amorphous HfO2 with 6.7 OH per nm², reaction O-H* + Hf(MeCp)2Me2 → O-Hf(MeCp)Me2* + MeCpH (Hf(MeCp)2Me2 = dimethylbis(methylcyclopentadienyl)hafnium) at a full inhibitor layer of acetic acid (bound by AcOH + OH* → C2H3O2* + H2O; 6.7 per nm²), less one molecule per cell,, 1.19 nm² cell, gas at 10 Pa / transition-state theory on rev-vdW-DF2//r2SCAN+rVV10 (remark: not checked against measurements; a higher saddle may lie on the way; a surface atom is drawn up, over an unknown barrier; from a constrained structure, not a true saddle; one patch of a glass that a learned potential made; the true top may be higher; with estimated vibrations) / decadic logarithm of the rate coefficient in s⁻¹ for reaction out of the adsorbed state at 250 °C: -10.7
underdense amorphous InGaZnO4 of density 4.75 g/cm³, O atom (neighbours Ga at 1.81 Å (which has 4 O), Zn at 1.90 Å (4 O), Zn at 1.92 Å (4 O)), quenched structure 5, no defects / HSE06 ΔSCF on r2SCAN geometries (remark: not checked against measurements; a learned potential made the glass) / O 1s core-level shift (CLS) from the mean O binding energy in the pristine film: 0.22 eV
MeOH adsorbed on dried amorphous SiO2, with strained, exposed Si and 1.4 free OH per nm², undissociated, 0.69 molecules/nm² / rev-vdW-DF2//r2SCAN+rVV10 (remark: the same calculation in r2SCAN+rVV10 missed its lab check; one small patch, and a learned potential made the glass; the surface is metastable, as it has a lower form) / adsorption energy, negative when adsorption is favourable: -1.19 eV
CH3C(CH2)(CH3)N* → CH3C(CH3)N* + CH2* on Mo(111) / harmonic transition-state theory on RPBE//rev-vdW-DF2 / log10 k_fwd (s⁻¹) at 200 °C: 7.4 / log10 k_fwd (s⁻¹) at 300 °C: 8.5 / log10 k_fwd (s⁻¹) at 400 °C: 9.2 / log10 of the backward rate constant in site⁻¹ s⁻¹ at 300 °C and unit coverages: 4.5
gas-phase reaction Si(CH3)3(N(CH3)2) + cyclo[OSiH2OSiH2OSiH2] → Si(CH3)3(OSiH2OSiH2OSiH2N(CH3)2), second reactant: a molecular model of a siloxane ring of three Si; surface modeled: silica / r2SCAN-D4//ωB97X-D3(BJ) (remark: not checked against measurements) / enthalpy of reaction at 298 K: -52.1 kJ/mol
bare Cu(111), RuO4 adsorbed on a full inhibitor layer of 1,2,4-triazole (bound by triazole → C2H2N3* + ½ H2; 5.4 per nm²), 1.48 nm² cell / transition-state theory on rev-vdW-DF2//r2SCAN+rVV10 (remark: not checked against measurements; it binds more strongly between the inhibitors; with estimated vibrations) / E_a(molecular desorption, 250 °C) in the Arrhenius rate law: 0.30 eV / decadic logarithm of the molecular desorption rate constant in s⁻¹ at 150 °C: 11.8 / decadic logarithm of the molecular desorption rate constant in s⁻¹ at 250 °C: 12.5 / decadic logarithm of the molecular desorption rate constant in s⁻¹ at 350 °C: 13.0
loss of one H atom from adsorbed CH2CHCHO to the Ru(0001) surface, leaving CH2CHCO* and H* / harmonic transition-state theory on r2SCAN+rVV10//rev-vdW-DF2 (remark: the same calculation in rev-vdW-DF2 missed its lab check on barriers) / log10 k_fwd (s⁻¹) at 200 °C: 12.3 / log10 k_fwd (s⁻¹) at 300 °C: 12.4 / log10 k_fwd (s⁻¹) at 400 °C: 12.5 / log10 of the backward rate constant in site⁻¹ s⁻¹ at 300 °C and unit coverages: 8.1 / log10 of the reaction probability per gas-surface collision at 300 °C: 0.0
H-covered Si(110), band of the Ge-H stretch of GeH bonded to Ge and two Si (2 modes per cell) at the reacting site before the step H* + H* → H2(g) (at two bonded surface atoms (Ge-H and Ge-H)), 1.3 nm² cell / DFT (PBEsol) / intensity-weighted band centre (harmonic): 2004 cm⁻¹